DFT results

Formula; Space group; Functional; Calculated lowest direct bandgap [eV]; Calculated band gap in the presence of spin-orbit coupling [eV]
LiMg11HgAu5Al6O24; P-1; HSE06; 2.52; 2.25